DFT results

the gas-phase reaction Si3H8 → SiH3SiSiH3 + H2 was studied in r²SCAN-D4//PBE0-D3(BJ) (remark: not checked against measurements), where its reaction enthalpy at 298 K equals 237.7 kJ/mol. a CoAl(110)/Pca2_1-Hf0.5Zr0.5O2(001)/CoAl(110) heterostructure under short-circuit boundary conditions (8 cation planes thick, ordered alloy, CsCl-type CoAl strained to fit the film, abrupt single-domain model, polarization counted from cubic fluorite, polarized from bottom to top, with one O moved from the film's outermost layer into the electrode at the top interface, one per 79 Å², neutral cell) was studied in r²SCAN+rVV10 (remark: not checked against measurements; the electrode is strained by up to 6.9%), where its net electrons gained by the bottom electrode's host atoms from the defect (QTAIM) equals 0.14, its electrons transferred from defect to top-electrode atoms (Bader) equals -0.96, its Bader charge of the moved O equals -1.56 e and its depth of the moved O past the electrode's first metal plane equals 1.09 Å.